Simulation summary

AlN(0001), with NH2 on three in four of the top Al atoms and NH3 on the rest, trichloro(cyclopentadienyl)hafnium adsorbed, 1.00 nm² cell; r2SCAN+rVV10 (remark: the polar slab has an unscreened field); minimum H(molecule)–N(surface) distance 2.43 Å; net molecular charge in the adsorbed state (Bader partitioning) -0.02 e
NH<sub>2</sub>/NH-terminated amorphous Si<sub>3</sub>N<sub>4</sub> (4.3 NH<sub>2</sub>/nm², 4.3 NH/nm²), isopropanol adsorbed, 1.16 nm² surface unit cell; r2SCAN+rVV10 (remark: one patch of a glass that a learned potential made; the slab has a lower form); minimum H(molecule)–N(surface) distance 1.92 Å; minimum O(molecule)–H(surface) distance 1.97 Å; net molecular charge in the adsorbed state (Bader partitioning) -0.03 e